{"compound": "reaction Ir(MeCp)(chd)(g) + 12 HCOOH(g) → Ir(s) + 24 CO(g) + 39/2 H2(g)", "system": "chd: 1,3-cyclohexadiene", "method": "ωB97M-V with measured sublimation enthalpies", "remark": "this method missed its lab check", "ΔH(298 K) of reaction [eV]": 18.52}
{"compound": "the reaction 4/3 RuOF4(g) + 2/3 Si2H6(g) → Ru(s) + 1/3 RuO4(g) + 4/3 SiF4(g) + 2 H2(g)", "method": "CCSD(T) with measured sublimation enthalpies", "ΔH(298 K) of reaction [eV]": -13.42}